Crystal & Symmetry & Case & Method & Electron affinity [eV] \\
\hline
3C-SiC & F-43m & (110) surface, 6.2 Å film, hydrogen-capped & PBEsol & 2.82 \\